DFT results

PBEsol run on In3Al3N5P in #156 finished: atomic volume = 14.0 A^3/atom